Computed values

Calculations on Pb2ZnNi3O6 in P4/nmm with r2SCAN+U yield a volume of 13 Å³ per atom.
With HSE06 hybrid DFT, we obtain for Ag₃PbZn₄In(AsO₄)₆ in C2, no. 5 a computed least direct gap of 1.36 eV and a computed band gap with spin-orbit coupling of 1.27 eV.
With r2SCAN meta-GGA, we obtain for GdTiTaO₆ in Pnc2, no. 30 a shear modulus of 81 GPa and a Young's modulus of 210 GPa.
With the study of adsorption in HSE06 (starting from r2SCAN's structures), we obtain for BeGeP₂(110) in I4̄2d, no. 122 (slab: large) an adsorption energy of CO by HSE06 of -0.63 eV.
With r2SCAN meta-GGA, we obtain for Pd₄SnSb₃(100) in Imm2, no. 44 a work function of 4.7 eV.
With HSE06 hybrid DFT, we obtain for GaSnTaO₆ in P4₂nm, no. 102 a complexity factor of the electrons in HSE06 of 1.2, an electron mass in HSE06, in the lightest direction of 0.37 mₑ, an electron mass in HSE06, in the heaviest direction of 1.06 mₑ, a least vertical distance from the electrons' band to the next, near its edge, in HSE06 of 1.02 eV, an assured complexity factor of the electrons in HSE06 of 1.2 and an assured density-of-states mass of the electrons in HSE06 of 0.72 mₑ.
Calculations on AlTi₁₅O₃₂ in Cm, no. 8 with r2SCAN+U yield a volume of 11 Å³ per atom.
Calculations on Zr₂Ge₃ in Pmmn, no. 59 (slab: large) with RPBE (remark: −0.44 eV on another face) yield an adsorption energy of OH by RPBE of -1.01 eV.
Calculations on Be₂Al₃As₃Te₂ in R3m, no. 160 with r2SCAN meta-GGA yield a bulk modulus of 68 GPa.
Calculations on KNaSr₄Ti₄Ta₂N₁₂ in P4/nmm, no. 129 with r2SCAN meta-GGA yield an energy of formation of -1.4 eV per atom.
With r2SCAN+rVV10, we obtain for Cd₂SnSiAs₄ in I4̄, no. 82 a bulk modulus of 64 GPa.
With r2SCAN+rVV10, we obtain for the (102) surface of NaAgF4 in I4/mcm a surface energy of 0.6 J/m².
Calculations on SrIrSb in Pnma, no. 62 with r2SCAN+rVV10 yield an energy of formation of -0.7 eV per atom.
Calculations on Co₂V₂O₇ in P2₁/c, no. 14 with r2SCAN meta-GGA yield a bulk modulus of 114 GPa.
With HSE06 hybrid DFT, we obtain for AlRuO3 in R32 a computed least direct gap of 1.92 eV and a computed band gap with spin-orbit coupling of 1.49 eV.
Calculations on OsPTe in P2₁/c, no. 14 with HSE06 hybrid DFT yield a computed band gap of 1.9 eV.